Simulation summary

Q: What does MACE-MPA-0 (machine-learned potential) give for In2Sc2YN5 (space group Imm2, orthorhombic) ((001) plane strained biaxially by -1%)?
A: The V/N is 12.6 Å³ per atom.